Calculated properties

Q: What does r²SCAN give for a film, in (100) orientation, of SnGeSiN4 (approximately 14 Å thick, indexed in the ordered unit cell, with Zr on the outermost Sn sites)?
A: The work function φ is 4.0 eV.

Q: What does GGA-PBEsol give for the (0 1 0) facet of NiAg2Cu2Al5 in Cm (d_slab = 4.1 Å)?
A: The work function φ is 4.5 eV.

Task: estimate the GGA-PBEsol result for the (0 1 0) facet of PtPdSi2 in Pmc21 (d_slab = 6.0 Å).
Answer: work function φ 4.9 eV

Q: What does r²SCAN give for the (0 0 1) facet of VW2Si6 in Immm (d_slab = 9.5 Å)?
A: The work function φ is 4.9 eV.